Calculated properties

monoclinic Au₂Ag₃In₂(001) in C2/m, #12, 13.1 Å thick layer
functional: DFT (r2SCAN)
⟨dNN⟩: 2.893 angstrom
film thickness t from the outermost nuclear positions: 12.32 angstrom
shortest interatomic contact: 2.874 angstrom

orthorhombic CdVO₃(100) in Pnma, #62, 14.3 Å thick layer
functional: hybrid DFT (HSE06)
⟨dNN⟩: 1.859 angstrom
film thickness t from the outermost nuclear positions: 12.45 angstrom
shortest interatomic contact: 1.654 angstrom